Calculations on bcc Ta Σ3 (111)[1-10] symmetric tilt grain boundary containing Cu solute (one solute atom per 0.76 nm²) with RPBE (remark: the same calculation in r2SCAN missed its lab check) yield a solute binding energy at the most stable site relative to a substitutional site in bulk Ta, negative if bound of -1.18 eV.